DFT results

With r²SCAN+rVV10, we obtain for IrTe2/ML InSe a WF of the contact of 5.115 eV.